CAM-B3LYP gives copper(I) tetracyanoborate in No. 215 a calculated min. direct gap of 8.076 eV.

PET-OMat-S (machine-learned potential) predicts that Pt7Pd2 in No. 162 has an elastic tensor component C44 of 34.64 GPa, a VRH Poisson's ratio of 0.416, a longitudinal wave speed c_L in a polycrystal of 3.869 km s⁻¹, a v_t (polycrystal) of 1.468 km s⁻¹ and a Debye temperature Θ_D from the average sound velocity of 198.8 K.

GFN1-xTB (tight binding) predicts that body-centered cubic niobium (uniaxially strained by -1% along [001]) has a total energy per atom referenced to zero strain of 0.332 meV per atom and a uniaxial stress (tension positive) of -0.805 GPa.

HSE06 predicts that Sn2CdBi2 in No. 139 has a heat of formation of 0.22 eV/atom.

PET-MAD-S 1.6 (machine-learned potential) gives Sc4Te3Se in No. 221 (ordering with Imma symmetry, 50% of pairs unlike) a Voigt–Reuss–Hill shear modulus of 31.98 GPa, an E_VRH of 83.49 GPa, a max. Γ phonon freq. (computed cell) of 226.0 cm-1, an energy relative to the ordered Cmmm structure of 40.92 meV per atom, a VRH Poisson's ratio of 0.305 and a longitudinal wave speed c_L in a polycrystal of 4.559 km s⁻¹.

HSE06 gives YCuSnS3 in No. 11 (+1.5% isotropic strain within the (001) plane) a calculated min. direct gap of 2.323 eV, a total energy per atom referenced to zero strain of 2.440 meV per atom and an average in-plane stress (σ_xx + σ_yy)/2 (tensile > 0) of 1.154 GPa.

rSCAN gives a 2D form of Sn2SSe3 (remark: doubtful) an ionization potential (IP) of 6.55 eV.

rev-vdW-DF2 gives TiSn2Pt2S10 in No. 156 a mean atomic volume of 20.3 Å³ per atom.

r2SCAN gives Cd2SnS2Te in No. 139 a mean atomic volume of 24.7 Å³ per atom.

r2SCAN gives BaSrAgCuO4 in No. 47 an a-axis lattice constant of 3.547 angstrom, a unit-cell parameter b of 5.762 angstrom, a cell length c of 5.860 angstrom, a ρ_calc of 6.382 g/cm^3, an average nearest-neighbour interatomic distance of 2.152 angstrom and a d_min(Ag–first shell) of 2.194 angstrom.

rVV10 gives C28H16N2 in C2/c (at 4.5 GPa) a longest center-to-vertex distance in the N coordination polyhedron of 1.347 angstrom and a (V − V_0)/V_0 of -15.92 %.

PBEsol predicts that MgZrCu4 in F-43m has an electronic density of states near the Fermi level (within about 0.2 eV) of 0.445 states/eV per atom.